Simulation summary

TaBrCl4 (space group #2) | DFT-HSE06 | computed band gap: 3.6 eV
TlSmW2O8 (space group #15) | DFT-HSE06 (remark: 4f levels left out) | computed band gap: 4.4 eV
Hf3NbS8 (space group R-3m) | r2SCAN+rVV10 | states at Fermi level with spin-orbit coupling: 0.18 per eV per atom | cohesive energy with spin-orbit coupling: 5.79 eV/atom
Rb3SmHo2Te6 (space group #12) | r2SCAN+rVV10 shifted to the HSE06 gap | refractive index at 589 nm (perpendicular to the ab plane): 2.57 | refractive index at 589 nm (along b): 2.85 | refractive index at 589 nm (along a): 2.85